Compound  Case  Theory  Remark  In 1s XPS binding energy shift (initial-state approximation) referenced to the mean of all In sites in the defect-free film [eV]  Initial-state indium 1s core-electron binding energy minus that of the same atom without the defect [eV]
amorphous In-Zn-O with In:Zn = 5:1  In atom (bonded to 5 O; 3.17 Å from the defect) at interstitial H (charge +1; as a hydroxyl; nearest metals In at 2.7 Å, Zn at 2.7 Å, In at 2.8 Å, In at 2.9 Å and In at 3.2 Å)  r²SCAN  not checked against measurements; a learned potential made the glass; includes a lasting rearrangement of the glass; without the cell's charged background, about 0.2 eV higher per unit of positive charge; with the core hole its sign may differ  0.74  0.19
amorphous In-Zn-O with In:Zn = 2:1  In atom (bonded to 5 O; 2.59 Å from the defect) at interstitial H (charge +1; as a hydroxyl; nearest metals Zn at 2.3 Å, In at 2.6 Å, In at 2.7 Å, In at 2.7 Å and In at 2.8 Å)  r²SCAN  not checked against measurements; a learned potential made the glass; the structure isn't a minimum in HSE06; without the cell's charged background, about 0.2 eV higher per unit of positive charge; with the core hole its sign may differ  0.22  0.30